Calculations on a H-on-O substitution (site 5 of 5) in barium metatitanate in C2221 (on 1 of 18 sublattice sites) with PBEsol yield a substitutional energy of 4.2 eV.